Calculated properties

When a free-standing (010) slab of polar orthorhombic (Pca21) HfO2 with 4 cation layers (polar axis c, with 2 × (O replaced by 2 F) on each face per 26 Å² cell) is calculated with r²SCAN+rVV10 (remark: not checked against measurements; it may have no barrier to the lower form; only metastable), the surface stress along the 5.04 Å cell edge (tensile positive) is 0.25 N/m, the in-plane surface stress normal to the 5.04 Å lattice vector (positive = tensile) is 1.53 N/m and the shear surface stress abs(f_12) (axis 1 along the 5.04 Å lattice vector) is 0.00 N/m.